First-principles data

## CsIMoO₆ (Pna2₁)
DFT (r2SCAN) results
powder d<sub>eff</sub>: 6.93 pm/V
maximum SHG coefficient d for parallel pump and harmonic polarizations: 12.7 pm/V
Miller's delta: 0.323 pm/V

## Ag<sub>2</sub>Ga<sub>2</sub>S<sub>3</sub>Se (C2)
DFT (r2SCAN) results
powder d<sub>eff</sub>: 17.6 pm/V
maximum SHG coefficient d for parallel pump and harmonic polarizations: 27.9 pm/V
Miller's delta: 0.102 pm/V

## Ca2WO5 (C2)
DFT (r2SCAN) results
powder d<sub>eff</sub>: 1.48 pm/V
maximum SHG coefficient d for parallel pump and harmonic polarizations: 2.19 pm/V
Miller's delta: 0.104 pm/V

## monoclinic Cu<sub>2</sub>S<sub>3</sub>Si
DFT (r2SCAN) results
powder d<sub>eff</sub>: 22.5 pm/V
maximum SHG coefficient d for parallel pump and harmonic polarizations: 35.4 pm/V
Miller's delta: 0.069 pm/V

## Ga<sub>2</sub>O<sub>7</sub>Sb<sub>2</sub>Sr (R32)
DFT (r2SCAN) results
powder d<sub>eff</sub>: 2.05 pm/V
maximum SHG coefficient d for parallel pump and harmonic polarizations: 2.97 pm/V
Miller's delta: 0.142 pm/V

## CdLi<sub>2</sub>O<sub>4</sub>Si (Pmn2<sub>1</sub>)
DFT (r2SCAN) results
powder d<sub>eff</sub>: 0.36 pm/V
maximum SHG coefficient d for parallel pump and harmonic polarizations: 0.57 pm/V
Miller's delta: 0.042 pm/V

## LiC3O3N3H3Cl (R3m)
DFT (r2SCAN) results
powder d<sub>eff</sub>: 1.13 pm/V
maximum SHG coefficient d for parallel pump and harmonic polarizations: 1.65 pm/V
Miller's delta: 0.289 pm/V

## Ag<sub>2</sub>BaS<sub>2</sub>Se<sub>2</sub>Sn (C2)
DFT (r2SCAN) results
powder d<sub>eff</sub>: 11.7 pm/V
maximum SHG coefficient d for parallel pump and harmonic polarizations: 16.4 pm/V
Miller's delta: 0.065 pm/V